orthorhombic In₄SnTeBr₄ (Immm, No. 71) was studied in HSEsol, where its theoretical bandgap equals 0.86 eV.